First-principles data

| Crystal | Symmetry | System | Functional | Remark | Surface energy per unit area [J/m²] | measured |
|---|---|---|---|---|---|---|
| Sr₂₃SiO₂₄(120) slab | Amm2 | - | r²SCAN | may be polar | 0.76 | - |
| silicon ditelluride(101) slab | I4₁/a | - | r2SCAN+rVV10 | - | 0.17 | - |
| Pd₃B₂(310) slab | Pbcn | - | r²SCAN | - | 1.17 | - |
| Al₁₃AsP₁₀S₃(41-50) slab | P3 | - | r2SCAN+rVV10 | may be polar | 1.07 | - |
| Hf₅Ta₃N₁₂(30-1) slab | Pm | - | r²SCAN | - | 1.29 | - |
| Ta3Ga2Si4 | Fddd | (110) surface | r²SCAN | - | 2.11 | - |
| LiHg₂InTe₄(001) slab | I-42m | - | r2SCAN+rVV10 | - | 0.24 | - |
| NiPt₃Si₄(210) slab | Pm | no spin | PBEsol | - | 1.62 | - |
| Gd3InO6 | R-3 | (21-31) surface | r²SCAN | - | 1.25 | - |
| CuBe₃AlO₅(20-21) slab | P6₃mc | - | r2SCAN+U | may be polar | 1.53 | - |
| UTaN₃(001) slab | Pnma | - | r²SCAN | - | 1.48 | - |
| La₃NTe₃(011) slab | Pnma | - | r2SCAN+rVV10 | - | 0.67 | - |
| Fe4GaAl3 | Pmmm | (001) surface | r²SCAN | - | 1.71 | - |
| LiNbO3-type magnesium titanate(10-14) slab | - | - | PBEsol | - | 1.38 | - |
| Sc₂GaTe(012) slab | P2₁/m | - | r²SCAN | - | 0.76 | - |
| zinc telluride(331) slab | - | - | r²SCAN | may be polar | 0.47 | ZnTe (F-43m): surface energy = 0.56 J/m² ((110) face, fracture energy, fracture experiments) |
| HfZr2 | P6/mmm | (21-30) surface | r²SCAN | - | 2.07 | - |
| K2Zr3Pd9P7 | P-6 | (41-50) surface | r2SCAN+rVV10 | perhaps lowered by a distortion | 1.25 | - |
| Tb3Cu3AlSi2 | Cmc21 | (001) surface | r²SCAN | - | 1.63 | - |
| Sc2Co3Al9 | C2/c | (10-1) surface, no spin | r²SCAN | - | 1.94 | - |
| YScSe₃(001) slab | Fddd | - | r2SCAN+rVV10 | - | 0.68 | - |
| TiTaN₃(10-14) slab | R3c | - | r²SCAN | - | 1.68 | - |
| WIr(102) slab | P4/mmm | - | r²SCAN | - | 3.50 | - |
| SnGe₅(010) slab | P-1 | - | r2SCAN+rVV10 | - | 1.20 | - |